Simulation summary

Within r2SCAN, the Mo1 W4(010) surface (Fmmm) (4.5 Å film) (remark: doubtful: it includes the strain energy of another functional's geometry) is found to have a surface energy of 3.31 J/m². The Fe_W defect (site 2 of 4) in Se5 Te3 W4 (Pm) (1 in 8) was studied in rVV10, where its net spin moment of the cell equals 2 μB and its largest spin moment on one atom equals 2.028 μB.